Calculations on VW8O25 (P-1, no. 2) with DFT (r2SCAN) yield a mass per unit volume of 6.86 g cm⁻³, a cohesive energy Ec of 6.43 eV per atom and a density of states at the Fermi level of 0.131 per eV per atom.
With DFT (r2SCAN), we obtain for m-Li2ZrO3 a mass per unit volume of 4.19 g cm⁻³, an E_hull (compound itself excluded from the hull) of -18 meV atom⁻¹ and a cohesive energy Ec of 5.85 eV per atom. Measurements on it find a density of 4.15 g/cm³.
Calculations on ScIn3O6 (R3, no. 146) with DFT (r2SCAN) yield a mass per unit volume of 6.45 g cm⁻³, an E_hull (compound itself excluded from the hull) of 37 meV atom⁻¹ and a cohesive energy Ec of 5.14 eV per atom.
With DFT (r2SCAN), we obtain for InV5O8 (C2/m, no. 12) a mass per unit volume of 4.62 g cm⁻³, an E_hull (compound itself excluded from the hull) of 101 meV atom⁻¹ and a cohesive energy Ec of 5.84 eV per atom.
Calculations on trigonal HfMo2O8 (P-31c, no. 163) with r2SCAN+U yield a mass per unit volume of 4.66 g cm⁻³ and an E_hull (compound itself excluded from the hull) of -7 meV atom⁻¹.
With DFT (r2SCAN), we obtain for PtTi15O32 (P-4m2, no. 115) a mass per unit volume of 4.30 g cm⁻³, an E_hull (compound itself excluded from the hull) of 24 meV atom⁻¹ and a cohesive energy Ec of 6.61 eV per atom.
With DFT (r2SCAN), we obtain for MgCdZn2Se4 (I-4, no. 82) a mass per unit volume of 4.84 g cm⁻³, an E_hull (compound itself excluded from the hull) of 10 meV atom⁻¹ and a cohesive energy Ec of 2.95 eV per atom.
With DFT (r2SCAN), we obtain for CsLa12Zn6Ge5AsO13 (P2/m, no. 10) a mass per unit volume of 6.15 g cm⁻³, an E_hull (compound itself excluded from the hull) of 22 meV atom⁻¹ and a cohesive energy Ec of 5.42 eV per atom.
Calculations on SrY3Si4 (P2_1/m, no. 11) with DFT (r2SCAN) yield a mass per unit volume of 4.21 g cm⁻³, an E_hull (compound itself excluded from the hull) of 33 meV atom⁻¹, a cohesive energy Ec of 4.88 eV per atom and a density of states at the Fermi level of 0.49 per eV per atom.
With r2SCAN+U, we obtain for K3Mn2Si2O8 (P-4, no. 81) a mass per unit volume of 3.03 g cm⁻³ and an E_hull (compound itself excluded from the hull) of 64 meV atom⁻¹.
With r2SCAN+rVV10, we obtain for Ba2Y9B12 (P321) a mass per unit volume of 4.72 g cm⁻³, an E_hull (compound itself excluded from the hull) of 105 meV atom⁻¹, a cohesive energy Ec of 5.59 eV per atom and a density of states at the Fermi level of 0.51 per eV per atom.
Calculations on MoPd (P4/nmm, no. 129) (spin-restricted) with DFT (r2SCAN) yield a mass per unit volume of 11.09 g cm⁻³ and a density of states at the Fermi level of 0.66 per eV per atom.